Calculated properties

[r2SCAN+rVV10] a-SiO₂ with a surface OH coverage of 4.1 per nm², reaction O-H* + Hf(MeCp)2Me2 → O-Hf(MeCp)2Me* + CH4 (Hf(MeCp)2Me2 = dimethylbis(methylcyclopentadienyl)hafnium) at a full inhibitor layer of bis(dimethylamino)dimethylsilane (bound by SiMe2(NMe2)2 + H* → SiC4H12N* + C2H7N; 2.1 per nm²), 1.45 nm² periodic slab model (remark: not checked against measurements; one patch of a glass that a learned potential made; the slab has a lower form): ΔE‡ relative to the separated reactants = 0.65 eV, activation energy Ea referenced to the adsorbed state = 1.52 eV, ETS(inhibited) − ETS(uninhibited), each at its best site = 1.17 eV, ΔEr for forming the adsorbed products from the non-interacting reactants = -0.97 eV, reaction energy from the separated reactants to the separated products = -1.10 eV
[r2SCAN+rVV10] amorphous Si₃N₄ with 4.3 NH₂ and 4.3 NH per 100 Å² of surface, reaction C11H19O2* + H2 → Hthd + H* at a full inhibitor layer of 2,2,6,6-tetramethyl-3,5-heptanedione (enol) (bound by Hthd + NH2* → C11H19O2* + NH3; 1.7 per nm²), 1.16 nm² periodic slab model (remark: this method missed its lab check on layers' densities and losses; crowded by its periodic images; its edge-sharing tetrahedra may be unusually reactive; one patch of a glass that a learned potential made; the slab has a lower form): ΔE‡ relative to the separated reactants = 1.84 eV, largest barrier from any local minimum along the path = 1.72 eV
[ωB97M-V//r2SCAN+rVV10] a-Al₂O₃ with a surface OH coverage of 7.2 per nm², reaction O-H* + Mo(MeCp)(CO)2(NO) → O-Mo(CO)2(NO)* + MeCpH (Mo(MeCp)(CO)2(NO) = dicarbonyl(methylcyclopentadienyl)(nitrosyl)molybdenum) at a full inhibitor layer of bis(dimethylamino)dimethylsilane (bound by SiMe2(NMe2)2 + H* → SiC4H12N* + C2H7N; 1.8 per nm²), 1.11 nm² periodic slab model (remark: not checked against measurements; an unconfirmed saddle; one patch of a glass that a learned potential made; the slab has a lower form): ΔE‡ relative to the separated reactants = 1.81 eV, activation energy Ea referenced to the adsorbed state = 2.52 eV, ETS(inhibited) − ETS(uninhibited), each at its best site = 1.20 eV
[rev-vdW-DF2//r2SCAN+rVV10] clean W(110), reaction [CH3S]* + Hf(NMe2)4 → NMe2* + [CH3S]Hf(NMe2)3 (Hf(NMe2)4 = tetrakis(dimethylamido)hafnium) at a full inhibitor layer of methanethiol (bound by MeSH → CH3S* + ½ H2; 8.1 per nm²), less one molecule per cell,, 1.48 nm² periodic slab model (remark: not checked against measurements; an inhibitor lifts off the surface, over an unknown barrier; from a constrained structure, not a true saddle; the reference layer relaxed to a lower form): ΔE‡ relative to the separated reactants = 2.80 eV, activation energy Ea referenced to the adsorbed state = 3.47 eV
[optB88-vdW//r2SCAN+rVV10] bare Mo(110), reaction Ru(tmm)(CO)3 → C7H5O3Ru* + H* (by C-H scission; Ru(tmm)(CO)3 = tricarbonyl(trimethylenemethane)ruthenium) at a full inhibitor layer of butanal (bound by butanal → C4H7O* + ½ H2; 5.9 per nm²), less one molecule per cell,, 1.54 nm² cell (remark: not checked against measurements; an unconfirmed saddle; the inhibitors move aside, over an unknown barrier): ΔE‡ relative to the separated reactants = 1.69 eV, activation energy Ea referenced to the adsorbed state = 2.17 eV, ETS(inhibited) − ETS(uninhibited), each at its best site = 5.97 eV
[rev-vdW-DF2//r2SCAN+rVV10] a-HfO₂ with a surface OH coverage of 6.7 per nm², reaction [C2H3O2]* + Hf(MeCp)2Me2 → Me* + [C2H3O2]Hf(MeCp)2Me* (Hf(MeCp)2Me2 = dimethylbis(methylcyclopentadienyl)hafnium) at a full inhibitor layer of acetic acid (bound by AcOH + OH* → C2H3O2* + H2O; 6.7 per nm²), less one molecule per cell,, 1.19 nm² periodic slab model (remark: not checked against measurements; one patch of a glass that a learned potential made): ΔE‡ relative to the separated reactants = 0.99 eV, activation energy Ea referenced to the adsorbed state = 1.68 eV, ΔEr for forming the adsorbed products from the non-interacting reactants = 0.66 eV
[r2SCAN+rVV10] bare TiN(100) slab, reaction TiCl4 → TiCl3* + Cl* at a full inhibitor layer of butanethiol (bound by BuSH → C4H9S* + ½ H2; 5.6 per nm²), 1.78 nm² periodic slab model (remark: not checked against measurements; from a constrained structure, not a true saddle; the inhibitors move aside, over an unknown barrier; the reference layer relaxed to a lower form; the top may be a constrained point on the way into the layer): ΔE‡ relative to the separated reactants = 2.26 eV, ETS(inhibited) − ETS(uninhibited), each at its best site = 5.38 eV
[r2SCAN+rVV10] clean Ru(0001), reaction AlMe3 → C3H8Al* + H* (by C-H scission; AlMe3 = trimethylaluminium) at a full inhibitor layer of acetic acid (bound by AcOH → C2H3O2* + ½ H2; 7.6 per nm²), 1.57 nm² periodic slab model (remark: not checked against measurements; from a constrained structure, not a true saddle; the inhibitors move aside, over an unknown barrier): ΔE‡ relative to the separated reactants = 2.26 eV, activation energy Ea referenced to the adsorbed state = 3.09 eV, ETS(inhibited) − ETS(uninhibited), each at its best site = 3.98 eV